Computed values

[optB86b-vdW] untwisted (0°) GaSe bilayer with AbbA BccB interlayer registry, under -4% biaxial strain, stacking listed bottom to top, anions in uppercase (remark: not checked against measurements): valence band maximum relative to the vacuum above = -5.870 eV, conduction band minimum relative to the vacuum above = -3.799 eV
[r2SCAN+rVV10] isolated slab with 6 metal-atom layers built from bulk ferroelectric Pca21 Hf0.5Zr0.5O2 in the (101) orientation, spontaneous polarization along c, Hf/Zr/Hf/Zr plane sequence, 3 H2O/37 Å² adsorbed on each face, 1 H⁺/37 Å² shifted from the + face to the − face (remark: not checked against measurements; the bare film is only metastable; sensitive to the arrangement of H): change in ionisation energy from the bare film (from the bulk band edge, mean of both faces) = -0.83 eV
[rev-vdW-DF2] bare (0001) surface of θ-TaN ending in an Ta layer, ordered monolayer of the phosphonic acid C4H11O3P (R-PO(OH)2 → RPO3H* + ½ H2, R = butyl), surface density 3.84 molecules per nm², 2 in each cell (remark: not checked against measurements): work function of the uncoated surface = 5.26 eV
[r2SCAN+rVV10] hydroxylated monoclinic HfO2(-111), with 2.3 terminal OH and 2.3 bridging OH per nm², band of the rock of CH3 bonded to C (mixed with the twist of CH2 bonded to C and Ga; bend of OH bonded to Ga and Hf; 4 modes per cell) at the reacting site after the step O-H* + GaEt3 → O-GaEt2* + C2H6, 1.3 nm² cell (remark: such values missed their lab check in r2SCAN+rVV10; the product may have lower forms): harmonic wavenumber (intensity-weighted mean) = 952 cm-1, harmonic wavenumber with D in place of H = 705 cm-1
[r2SCAN on HSE06 geometries] h-BN (space group P63/mmc), N on B's site next to interstitial H, at the measured lattice, charge 0, spin 1/2, about Cs symmetry, nucleus: N with 2 N at 1.40 Å, part of the defect and with the most spin: quadrupole coupling eQVzz/h of ¹⁴N = 4.56 MHz, net spin on the atom (in its Voronoi cell) = 0.649 electrons
[r2SCAN meta-GGA] amorphous gallium-zinc oxide (1:5 Ga:Zn), O atom (bonded to 4 Zn at 1.94 to 1.97 Å), defect-free, melt-quenched sample 7 (remark: such values missed their lab check; a learned potential made the glass): quadrupole coupling C_Q of ¹⁷O = 1.62 MHz, field-gradient asymmetry η = 0.60
[ωB97X-D3(BJ)] intermediate of the gas-phase ligand exchange Rh(acac)(cod) + AlI3 → Rh(cod)I + Al(acac)I2, singlet, with both the old and the new bonds; acac: acetylacetonate, cod: 1,5-cyclooctadiene: Rh-O distance (bond that the reaction breaks) = 2.12 Å, Rh-O Mayer bond order (bond that the reaction breaks) = 0.28, Al-I distance (bond that the reaction breaks) = 2.56 Å, Al-I Mayer bond order (bond that the reaction breaks) = 0.80, Rh-I distance (bond that the reaction forms) = 2.71 Å, Rh-I Mayer bond order (bond that the reaction forms) = 0.55
[r2SCAN meta-GGA] amorphous indium-zinc oxide (1:5 In:Zn), 60 Zn atoms, defect-free, melt-quenched sample 5 (remark: not checked against measurements; a learned potential made the glass): standard deviation over atoms of the initial-state Zn 1s shift = 0.20 eV, lowest initial-state Zn 1s binding-energy shift (relative to their mean) = -0.50 eV, highest initial-state Zn 1s binding-energy shift (relative to their mean) = 0.49 eV
[r2SCAN meta-GGA] α-germanium, Li_i-Ga_Ge, exp. lattice, q = 0, C3v: bond length Li-Ga (at the defect, 64-site cell, one k-point) = 2.485 Å, net spin moment = 0 μB
[optB88-vdW//rev-vdW-DF2] dissociation of adsorbed HCOOH into adsorbed CHOH and O on Ir(100) (remark: the same calculation in rev-vdW-DF2 missed its lab check): activation barrier from the adsorbed reactant = 0.59 eV, energy of the transition state relative to the gas-phase reactant = -0.28 eV
[r2SCAN+rVV10//rev-vdW-DF2] bond scission HCOOH* → COOH* + H* on Mo(110) bearing 1.1 coadsorbed toluene per nm², 1.75 nm² of surface per periodic cell (remark: the same calculation in rev-vdW-DF2 missed its lab check on clean surfaces' barriers; the barrier may be too high, as the path starts above the reactants' lowest state): activation barrier from the adsorbed reactant = 0.36 eV, reverse activation barrier from the separately adsorbed products = 0.92 eV
[harmonic transition-state theory on optB88-vdW//rev-vdW-DF2] Cl loss from adsorbed SiCl2 to give SiCl* and Cl* on the Co/Si termination of CoSi(100) after preadsorption of 10.2 O atoms nm⁻², 1.17 nm² of surface per periodic cell (remark: the same calculation in rev-vdW-DF2 missed its lab check on clean surfaces' barriers; the surface itself rearranges; the layer rearranges into a lower form than its reference; the saddle has no imaginary mode on a rigid slab; counts from the reactant's rearranged layer; may include a further rebuilding of the surface): log10 of the forward rate constant in s⁻¹ (200 °C) = 12.5, log10 of the forward rate constant in s⁻¹ (300 °C) = 12.5, log10 of the forward rate constant in s⁻¹ (400 °C) = 12.5
[r2SCAN on r2SCAN+rVV10 geometries] amorphous CaMgSi2O6 network, reaction Ca-O + H2 → Ca-H + H-O of one molecule with one Ca-O bond, representative site with a 2.33 Å Ca–O bond, target Ca bound to 8 O, leaving O bound to 1 Si, 1 Mg and 2 Ca inclined at 84°, 91° and 140° to the bond (remark: barely checked against measurements; a learned potential made the glass; other bonds change too; probably about 0.2 eV too low, to judge by coupled cluster on molecules; the search is unsure in glasses with a metal): transition-state energy (relative to the free gas and the empty glass) = 2.16 eV
[r2SCAN+rVV10] trigonal hafnium(IV) sulfide (space group P-3m1), 1T polytype, shearing of (0001) planes in the [-1100] direction, other stresses allowed to relax (remark: the indices depend on the axes' setting, which may be turned 180° about c from the usual one): lowest phonon frequency (over a small supercell's wavevectors without the translations, negative if imaginary, at 10.5% shear strain) = 1.34 THz
[r2SCAN meta-GGA] A-lanthanum sesquioxide, V_O-Y_La, charge 0, on the O site with 6 La at 2.73 Å, atom: Y with 6 O at 2.22 to 2.80 Å, part of the defect (remark: leaves out electrons in basins with no nucleus): Bader charge of Y (ground state) = 2.03 e
[r2SCAN meta-GGA] amorphous indium-zinc oxide (1:1 In:Zn), In atom (bonded to 5 O at 2.06 to 2.19 Å), defect-free, melt-quenched sample 7 (remark: such values missed their lab check, which had only other elements; a learned potential made the glass; the sign means little, as η is near 1): quadrupole coupling C_Q of ¹¹⁵In = -77 MHz, field-gradient asymmetry η = 0.99
[r2SCAN+rVV10] α-cristobalite SiO2(101) with a single-silanol density of 4.9 nm⁻², band of the O-H stretch of hydrogen-bonded OH bonded to Si (the higher in wavenumber of 2 such; one mode per cell) at the reacting site after the step O-SiMe3* + ZrCp(NMe2)3 → O-Zr(C5H5)(NMe2)2* + SiMe3(NMe2) (earlier: SiMe3(NMe2) binds at O-H and loses NMe2 as HNMe2), cell covering 1.6 square nanometres (remark: such values missed their lab check in r2SCAN+rVV10; the product may have lower forms; rough for a hydrogen-bonded group): anharmonic wavenumber (Morse estimate) = 3309 cm-1
[RPBE//rev-vdW-DF2] reaction Ni(acac)2* → Ni(acac)* + acac* on Al/Ni-terminated NiAl(110) precovered with 21.9 Ni per nm², 1.64 nm² cell, acac: acetylacetonate (remark: may include the slab's own magnetism; only an estimate, as no saddle converged): energy of the transition state relative to the gas-phase reactant = 0.10 eV
[LAK with a full core hole on r2SCAN geometries] amorphous indium-zinc oxide (1:2 In:Zn), O atom (neighbours Zn at 1.97 Å (which has 4 O), Zn at 2.02 Å (4 O), Zn at 2.12 Å (5 O), In at 2.44 Å (6 O)), quenched structure 3, no defects, broadening of 1 eV, energy axis shifted so the ZnO peak matches experiment (remark: such values missed their lab check; a learned potential made the glass): onset of the O K-edge absorption (where the cross-section reaches 0.25 Mb) = 531.26 eV, centroid of the O K-edge absorption (over 528 to 548 eV) = 538.21 eV, peak energy of the O K-edge absorption (1st of 3 peaks) = 533.0 eV, peak energy of the O K-edge absorption (2nd of 3 peaks) = 538.5 eV, peak energy of the O K-edge absorption (3rd of 3 peaks) = 547.4 eV
[HSE06 on r2SCAN+rVV10 geometries] antiparallel bilayer of GaSe-type AlS on GaS in AbbA BaaB stacking, site order bottom to top, uppercase = anion, coherently strained layers (remark: not checked against measurements): calculated band gap = 2.6 eV
[DFT-LDA] polar orthorhombic HfO2 (space group Pca2_1) with 6.25% of the cations replaced by Al and 6.25% by Ta, (001) thin film, in-plane biaxial strain -2%, one Hf28Al2Ta2O64 quasirandom supercell, homogeneous ferroelectric switching along the Pbcm path in which O²⁻ penetrates the cation planes (remark: the same calculation in r2SCAN+rVV10 missed its lab check; real films switch at far lower fields): intrinsic coercive field from the path's steepest slope (forward) = 18.4 MV/cm, intrinsic coercive field from the path's steepest slope (backward) = 14.7 MV/cm
[r2SCAN-D4/SMD//B3LYP-D4] wet-etch step in which aqueous F⁻ breaks the Sc-O bond of the Sc2O3 cluster model ScCl2(H2O)-OSc(OH)2(H2O), 3 extra explicit H2O, [etchant] = 1 M, incoming ligand coordinates to the metal first (remark: this method missed its lab check; includes the metal's uptake of water; the metal may hold too few waters; forms with a further bridge, which can be much lower, were left out): Gibbs energy of the reactant complex relative to the separated reactants (25 °C) = -86.7 kJ/mol, Gibbs energy of the first transition state relative to the separated reactants (Sc-F forms, 25 °C) = -51.7 kJ/mol, Gibbs energy of the intermediate relative to the separated reactants (with the bond whole and a new group other than water on the metal, 25 °C) = -117.3 kJ/mol, Gibbs energy of the second transition state relative to the separated reactants (Sc-O breaks and H transfer, 25 °C) = -75.9 kJ/mol, Gibbs energy of the product complex relative to the separated reactants (25 °C) = -92.9 kJ/mol
[r2SCAN meta-GGA] amorphous indium-gallium oxide (2:1 In:Ga), H atom (of a hydroxyl; nearest O at 0.984 and 1.98 Å; its O has Ga at 1.93 Å (which has 5 O), In at 2.34 Å (6 O), In at 2.40 Å (5 O)) at interstitial H (charge -1; as a hydroxyl; nearest metals Ga at 2.4 Å, In at 2.5 Å, In at 2.7 Å, In at 2.9 Å and In at 3.0 Å) (remark: such values missed their lab check, which had only other elements; a learned potential made the glass; the structure isn't a minimum in HSE06; it may ionize in a larger cell; metals trap two of the electrons, and in HSE06 such forms are almost never as stable as charge +1): quadrupole coupling C_Q of ²H = 0.238 MHz, field-gradient asymmetry η = 0.04
[PBEsol ΔSCF on r2SCAN+rVV10 geometries] Ru(0001) with one hcp-bound O atom per four top-layer Ru atoms (2×2 periodicity), C atom (in CH3; bonded to 3 H, and to Ru of the surface) of reacted Hf(MeCp)2Me(OMe) (split into C13H17HfO (on O) and CH3 (on Ru)), areal coverage of 0.57 per square nanometer (remark: not checked against measurements; other products may be lower): core-level C 1s binding-energy shift (relative to C bonded to 3 H and Hf in gaseous Hf(MeCp)2Me(OMe), after adding the adsorbate-free surface's work function) = -0.32 eV
[LAK with a full core hole on r2SCAN geometries] amorphous In-Ga-Zn-O (In:Ga:Zn = 3:1:2), hydroxyl's O at interstitial H (charge +1) (remark: such values missed their lab check; a learned potential made the glass; some sites aren't minima in HSE06; some sites include a lasting rearrangement of the glass): onset of the O K-edge absorption (where the cross-section reaches 0.25 Mb, with 1 eV broadening, calibrated to ZnO's measured peak, mean over the 6 sites where it's bonded to 3 In) = 533.18 eV, centroid of the O K-edge absorption (over 528 to 548 eV, with 1 eV broadening, calibrated to ZnO's measured peak, mean over 29 sites) = 539.31 eV, centroid of the O K-edge absorption (over 528 to 548 eV, with 1 eV broadening, calibrated to ZnO's measured peak, lowest of 29 sites) = 538.56 eV, centroid of the O K-edge absorption (over 528 to 548 eV, with 1 eV broadening, calibrated to ZnO's measured peak, highest of 29 sites) = 540.23 eV, scatter (1σ) of the centroid of the O K-edge absorption (over 29 sites) = 0.32 eV, centroid of the O K-edge absorption (over 528 to 548 eV, with 1 eV broadening, calibrated to ZnO's measured peak, mean over the 3 sites where it's bonded to 2 In) = 539.22 eV
[r2SCAN meta-GGA] cubic niobium(III) nitride (space group Fm-3m), relaxed (110)[1-10] shear, constant hydrostatic P = 8 GPa, stress and strain measured from the pressurized state (remark: in r2SCAN the structure is unstable, or nearly so, even before it's strained): strain enthalpy (at 19.2% shear strain) = 266.1 meV/atom, strain enthalpy (at 21% shear strain) = 311.4 meV/atom
[HSE06 hybrid DFT] substitutional Sn on an Ga site near the amorphous HfO2/amorphous InGa3Zn2O8 interface, distance to interface 2 = 0.4 Å, in a-InGa3Zn2O8, O coordination number 4 (remark: one site in one model): net spin moment (charge state 0) = 1 μB, length of the Sn atom's shortest bond, to O (charge state 0) = 2.041 Å, intrinsic atomic orbital (IAO) charge of the Sn atom (charge state 0) = 1.37 e, largest Hirshfeld spin of one atom, on Sn (charge state 0) = 0.36 μB
[HSE06 on r2SCAN geometries] amorphous gallium-zinc oxide (1:2 Ga:Zn), O atom (bonded to 3 Ga; 2.83 Å from the defect) at interstitial H (charge -1; as H on metal; nearest metals Zn at 1.7 Å, Ga at 1.7 Å, Zn at 2.7 Å, Zn at 3.0 Å and Zn at 3.1 Å) (remark: such values missed their lab check; a learned potential made the glass; usually not the lowest form at this charge): quadrupole coupling C_Q of ¹⁷O = 4.53 MHz
[PBEsol on HSE06 geometries] MgO (space group Fm-3m), Au on Mg's site, charge +1, spin 1, about Oh symmetry, nucleus: Mg with 6 O at 2.06 to 2.10 Å, 4.26 Å from the atom with the most spin, mean of 6 alike: quadrupole coupling eQVzz/h of ²⁵Mg = 0.36 MHz, net spin on the atom (in its Voronoi cell) = 0.010 electrons
[DD-PBE0 on HSE06 geometries] diamond cubic elemental silicon, Cr_i-Ga_Si, charge 0, spin 5/2, about C3v symmetry, nucleus: Si with 3 Si at 2.34 to 2.39 Å, 1 Ga at 2.47 Å and 1 Cr at 2.74 Å, 2.74 Å from the atom with the most spin, mean of 3 alike (remark: the isotropic part lacks core polarization): isotropic ²⁹Si hyperfine coupling a = 1.14 MHz, axial ²⁹Si hyperfine coupling b (A∥ = a + 2b) = -1.71 MHz
[HSE06 on r2SCAN geometries] amorphous In-Ga-Zn oxide (In:Ga:Zn = 3:2:1), In atom (bonded to 6 O at 2.13 to 2.40 Å), defect-free, quenched sample 7 (remark: such values missed their lab check, which had only other elements; a learned potential made the glass): quadrupole coupling C_Q of ¹¹⁵In = 126 MHz
[PBEsol ΔSCF on r2SCAN geometries] 3C-gallium monophosphide, O_P-Cd_Ga, charge 0, atom: P with 3 Ga at 2.32 to 2.35 Å and 1 Cd at 2.50 Å, 2.5 Å from the defect (remark: such values missed their lab check, which had only other elements; one k-point can split like atoms by about 0.3 eV): core-level P 2p binding-energy shift (relative to the perfect crystal) = -0.34 eV